Simulation summary

1. Cl$_6$Fr$_2$NaV [Fm-3m, no. 225]: r²SCAN+U+rVV10 nearest neighbours (V–Cl) 2.40 Å, nearest neighbours (Na–Cl) 2.77 Å, nearest neighbours (Fr–Cl) 3.66 Å